First-principles data

InGaSeTe in P-3m1, (0001) in-plane biaxial strain of -1%
functional: MACE-MPA-0+D3(BJ) (machine-learned potential)
strain energy E_s: 1.179 meV/atom
mean biaxial stress (tension positive): -0.643 GPa

AlGa5Se6, two-dimensional crystal, biaxial in-plane strain ε = +0.75%
functional: PBE
mean nearest-neighbor separation: 2.482 Å
z_max − z_min of the atomic positions: 4.822 Å
shortest Ga–neighbor distance in the first coordination shell: 2.481 Å
first-shell Ga bond distance (max.): 2.530 Å